First-principles data

| formula | system | functional | remark | result |
|---|---|---|---|---|
| Pt at the coincidence interface of Cu(111) with two sheets of graphene | one solute atom per 0.66 nm², matched at 12:13 surface cells, rotated by 16.1°, graphene strained by -1.5% and -1.5% | RPBE+D4 | the same calculation in r2SCAN missed its lab check; an idealized interface, with no sites tried inside the graphene | strengthening/embrittling energy per solute atom in the Rice-Wang model (solute on the cleaved graphene face, embrittling when negative) 5.03 eV |
| Cr at the Σ5 (310)[001] symmetric tilt grain boundary in fcc Cu | one solute atom per 0.81 nm² | r²SCAN | only its sign was checked against measurements | solute-induced change in the work of separation per solute atom in the Rice-Wang model, solute staying where cleavage leaves it (negative = embrittling) 0.51 eV; ΔW_sep (solute at its as-cleaved surface site) 0.10 J m⁻² |